Calculated properties

crystal  symmetry  system  method  lattice constant a [Å]  lattice constant c [Å]  density [g/cm³]  mean distance to the nearest neighbour [Å]  shortest distance from Te to its first shell of neighbours [Å]  longest distance from Te to its first shell of neighbours [Å]
Mn2Sb2Te5  P-3m1  +0.75% uniaxial strain along [11-20]  PBE+D3(BJ)  4.143  16.64  6.624  2.900  2.841  3.169